Calculated properties

MgGeI4 (C2/m) by r2SCAN+rVV10 → calculated minimum direct band gap with spin-orbit coupling 2.41 eV